Computed values

Ga4S3Te3 (Immm), at 2 GPa | DFT (LDA) | volume 20.5 Å³/atom
Cd3SeTe2 (I-4m2), biaxially strained by -1.6% in the (001) plane | DFT-PBEsol | strain normal to the (001) plane 2.237 %